DFT results

At the the study of adsorption in HSE06+D4 (starting from r2SCAN's structures) level, the (110) surface of Al5As3S3 [Pmm2] shows a ΔE_O* (HSE06+D4) of -2.55 eV, a ΔE_S* (HSE06+D4) of -2.48 eV and an oxygen adsorption energy minus sulfur adsorption energy using HSE06 with the D4 dispersion correction of -0.07 eV.
According to the study of adsorption in HSE06+D4 (starting from r2SCAN+rVV10's structures), the (110) face of chalcopyrite silver aluminum telluride has a ΔE_O* (HSE06+D4) of 0.71 eV, a ΔE_S* (HSE06+D4) of -0.07 eV and an oxygen adsorption energy minus sulfur adsorption energy using HSE06 with the D4 dispersion correction of 0.786 eV.
According to the study of adsorption in HSE06+D4 (starting from r2SCAN's structures), the (010) face of orthorhombic Nb13W3 [#38] has a ΔE_O* (HSE06+D4) of -2.64 eV.
At the the study of adsorption in HSE06+D4 (starting from r2SCAN's structures) level, the (110) face of cubic Al8BiAs7 [#216] shows a ΔE_O* (HSE06+D4) of -0.35 eV, a ΔE_S* (HSE06+D4) of -0.53 eV and an oxygen adsorption energy minus sulfur adsorption energy using HSE06 with the D4 dispersion correction of 0.176 eV.
According to the study of adsorption in HSE06+D4 (starting from r2SCAN+rVV10's structures), the (102) face of tetragonal CuCd2GaTe4 [#121] has a ΔE_O* (HSE06+D4) of 1.58 eV, a ΔE_S* (HSE06+D4) of 0.40 eV and an oxygen adsorption energy minus sulfur adsorption energy using HSE06 with the D4 dispersion correction of 1.183 eV.
According to the study of adsorption in HSE06+D4 (starting from r2SCAN's structures), the (130) surface of W3NiB3 [Cmcm] has a ΔE_O* (HSE06+D4) of -1.81 eV.
At the the study of adsorption in HSE06+D4 (starting from r2SCAN's structures) level, the (10-10) face of 312 MAX phase Ti3GeC2 shows a ΔE_O* (HSE06+D4) of -0.86 eV.
At the the study of adsorption in HSE06+D4 (starting from r2SCAN's structures) level, the (11-20) face of CuPt-ordered Ga0.5Al0.5As shows a ΔE_O* (HSE06+D4) of 0.39 eV, a ΔE_S* (HSE06+D4) of -0.37 eV and an oxygen adsorption energy minus sulfur adsorption energy using HSE06 with the D4 dispersion correction of 0.766 eV.
According to the study of adsorption in HSE06+D4 (starting from r2SCAN's structures), the (20-1) face of monoclinic AgAuSe [#12] has a ΔE_O* (HSE06+D4) of 2.59 eV, a ΔE_S* (HSE06+D4) of 0.81 eV and an oxygen adsorption energy minus sulfur adsorption energy using HSE06 with the D4 dispersion correction of 1.78 eV.
At the the study of adsorption in HSE06+D4 (starting from r2SCAN's structures) level, the (010) face of orthorhombic TaW [#65] shows a ΔE_O* (HSE06+D4) of -2.38 eV.
At the the study of adsorption in HSE06+D4 (starting from r2SCAN's structures) level, the (211) face of tetragonal dichromium boride [#140] shows a ΔE_O* (HSE06+D4) of -1.96 eV, a ΔE_N* (HSE06+D4) of -2.40 eV and a nitrogen adsorption energy minus oxygen adsorption energy using HSE06 with the D4 dispersion correction of -0.44 eV.
According to the study of adsorption in HSE06+D4 (starting from r2SCAN+rVV10's structures), the (11-20) face of rhombohedral CdIn4Sb4S [#160] has a ΔE_O* (HSE06+D4) of 1.41 eV.
At the the study of adsorption in HSE06+D4 (starting from r2SCAN+rVV10's structures) level, the (111) face of tetragonal Sc10Se19 [#86] shows a ΔE_O* (HSE06+D4) of 0.05 eV, a ΔE_S* (HSE06+D4) of -0.11 eV and an oxygen adsorption energy minus sulfur adsorption energy using HSE06 with the D4 dispersion correction of 0.162 eV.
At the the study of adsorption in HSE06+D4 (starting from r2SCAN's structures) level, the (11-2) surface of TaV5C4 [C2/m] shows a ΔE_O* (HSE06+D4) of -2.55 eV.
At the the study of adsorption in HSE06+D4 (starting from r2SCAN's structures) level, the (211) face of tetragonal Ta2Cu [#140] shows a ΔE_O* (HSE06+D4) of -2.88 eV.
According to the study of adsorption in HSE06+D4 (starting from r2SCAN's structures), the (10-10) surface of Ta4AlC3 [P63/mmc] has a ΔE_O* (HSE06+D4) of -2.05 eV.